CCSD(T) embedded in RPA+ run on SnO2, Sn diffusion via vacancies, rutile, net charge -4 (remark: In 72 sites r2SCAN's value is 3.32 eV, so it may not be converged with the cell's size; r2SCAN's value in the smaller cell, where this and the later corrections are taken, differs from the larger cell's by 0.36 eV; not checked against measurements) finished: energy barrier of the second-shortest elementary jump (3.73 Å) = 3.10 eV
r²SCAN run on MgO (space group Fm-3m, #225), vacancy-assisted diffusion of substitutional Zn on Mg sites, rock-salt, doubly negative (remark: 1 of the search's elastic bands or relaxations gave no result, which could hide a lower path) finished: 3D migration barrier = 2.01 eV, highest transition-state energy among solute hops = 1.13 eV
HSE06 run on GaSb, Au migration by the interstitial mechanism, zinc-blende, charge +1 finished: 3D migration barrier = 0.33 eV
HSE06 run on WS2 (space group P63/mmc, #194), Ni_i migration, bulk 2H, net charge 0 finished: migration energy barrier Em parallel to the (0 0 1) plane = 1.24 eV